DFT results

Compound & Space group & measured & Method & Result \\
\hline
TlCuSnTe$_{3}$ & P2$_{1}$/m, No. 11 & - & r2SCAN+rVV10 & maximum ρλ over the transport axes 75.0 ×10⁻¹⁶ Ω m² \\
Cs$_{2}$Y$_{2}$PaSe$_{6}$ & C2/m, No. 12 & - & r2SCAN+rVV10 & Pa–Se nearest-neighbor distance 2.87 Å; Y–Se nearest-neighbor distance 2.87 Å; Cs–Se nearest-neighbor distance 3.59 Å \\
Pt$_{9}$AgSn$_{2}$ & P4/mmm, No. 123 & - & r2SCAN & average partial charge on platinum by Bader partitioning -0.32 e; average partial charge on silver by Bader partitioning 0.32 e; average partial charge on tin by Bader partitioning 1.26 e \\
Li$_{2}$GdScF$_{8}$ & I-4, No. 82 & - & r2SCAN shifted to the HSE06 gap & static index of refraction (electronic only) 1.51; ε$_{inf}$ 2.27; real part of the complex refractive index at 589 nm 1.51; long-wavelength refractive-index anisotropy 0.011; birefringence at 589 nm 0.011; constringence 95 \\
Zr$_{4}$Sn & Imma, No. 74 & - & r2SCAN & real part ε$_{1}$ of the complex permittivity for 633 nm light -0.34; imaginary relative permittivity (2nk) at 633 nm 22 \\
langasite-type La$_{3}$Ga$_{5}$ZrO$_{14}$ & - & - & r2SCAN & shear modulus G 47.8 GPa; elastic modulus 128 GPa; negative ratio of transverse to axial strain 0.34; mass per unit volume 5.82 g/cc; modulus of hydrostatic compression 133 GPa; universal anisotropy factor A$_{U}$ 0.29 \\
Co$_{2}$Ga & I4/mmm, No. 139 & - & r2SCAN & real part ε$_{1}$ of the complex permittivity for 633 nm light -6.3; imaginary relative permittivity (2nk) at 633 nm 15 \\
Zr$_{2}$PS$_{2}$ & R-3m, No. 166 & - & r2SCAN+rVV10 & bare conduction-electron plasma energy E$_{p}$ 3.55 eV; minimum unscreened plasma energy over polarizations 1.17 eV; lowest-energy plasmon 8.31 eV; threshold photon energy ħω_ib for interband absorption 0.68 eV; Q$_{LSP}$ (−ε′/ε″) at 633 nm 0.02; solar absorptance α$_{s}$ (opaque) 59 % \\
SrCu$_{2}$SiS$_{4}$ & I-42m, No. 121 & SrCu2SiS4 (trigonal): band gap = 3.04 eV & HSE06 & calculated VBM–CBM gap 2.5 eV \\
Li$_{5}$Ni$_{4}$CoO$_{10}$ & C2/m, No. 12 & - & r2SCAN+U & average volume per atom 8 Å^3/atom \\
CsLiAgCl$_{3}$ & Cmcm, No. 63 & - & r2SCAN+rVV10 & energy above hull (E$_{hull}$) 23 meV/atom; cohesion energy 3.28 eV per atom; mass per unit volume 3.78 g/cc \\
ordered YGa$_{2.5}$Al$_{0.5}$ & I4/mmm, No. 139 & - & r2SCAN & K$_{0}$ 74 GPa \\